Computed values

Compound & Theory & Result \\
\hline
C2/m Sc2Si2O7(110) on C2/m In2Si2O7(110) & r²SCAN+rVV10 with HSE06 band edges & ΔE_v (Sc2Si2O7 relative to In2Si2O7) 0.183 eV; ΔE_c (Sc2Si2O7 relative to In2Si2O7) 1.79 eV \\
I4/mmm Ba4As2O(001) deposited on Fd-3m Si(100) & r²SCAN+rVV10 & shortest interatomic distance across the interface 2.40 Å; interfacial dipole -2.25 eV \\